formula; space group; system; theory; remark; result
S3 Sb1 Tl3; R3m, #160; point defect Va(S); r2SCAN+rVV10 with HSE06 band edges; further charges may be stable; "number of unpaired spins in charge state +2 0.00; number of unpaired spins in charge state +1 1; number of unpaired spins in charge state 0 0.00"
PtO2; P63mc; Pt vacancy, in equilibrium with the phases into which the crystal would decompose; r2SCAN+rVV10 with HSE06 band edges; further charges may be stable; "formation energy in the 0 charge state with the Fermi level at the valence band maximum 4.28 eV; formation energy in the -1 charge state with the Fermi level at the valence band maximum 5.12 eV; formation energy in the -2 charge state with the Fermi level at the valence band maximum 7.53 eV; formation energy in the -3 charge state with the Fermi level at the valence band maximum 10.52 eV; formation energy in the -4 charge state with the Fermi level at the valence band maximum 13.87 eV"
Br1 S4 Sb2 Sc1; C2/m, #12; -; r2SCAN+rVV10; -; "energy cost of exfoliation per unit area (ΔE_exf) 25.9 meV/Å²; exfoliation energy 110 meV/atom; exfoliation energy of the unrelaxed monolayer 31.6 meV/Å²"
Ge7 Si9; Pm, #6; point defect Va(Ge), lattice site 1a (0.63 0 0.63), growth environment most favourable for its incorporation; r2SCAN with HSE06 band edges; -; midgap formation energy 3.31 eV
Cl6 Rb2 W1; C2/m, #12; (001) face, top layer RbCl₃, then W; r2SCAN+U+rVV10; -; "Cl surface-atom displacement along the outward normal, referenced to the slab center 0.01 Å; Rb surface-atom displacement along the outward normal, referenced to the slab center -0.19 Å"
Bi6 O20 P4 Sr1; P1̄, #2; point defect Cl(O), Wyckoff position 2i (0.32, 0.91, 0.9); r2SCAN with HSE06 band edges; -; "zero-phonon line for hole capture in charge state 0 3.79 eV; structural relaxation energy after a defect of charge 0 captures a hole 1.06 eV; mean energy of the phonons coupled to hole capture by a centre of charge 0 50 meV; classical barrier for nonradiative hole capture in charge state 0 1.75 eV; emission peak energy for radiative hole capture in charge state 0 2.73 eV; spectral width of the emission at room temperature (h⁺ capture, initial q = 0) 0.63 eV"
Ga2 Rh3 Sc1; P3̄m1, #164; (0001) face, top layer half a layer of Sc, then Rh; DFT (r2SCAN); -; electron work function 3.07 eV
Cd1 Mg1 Te2; I4̄2d, #122; point defect Li(Mg); r2SCAN+rVV10 with HSE06 band edges; further charges may be stable; "(0/-1) thermodynamic transition level above the valence band edge 0.42 eV; (0/-1) thermodynamic transition level below the conduction band edge 2.03 eV"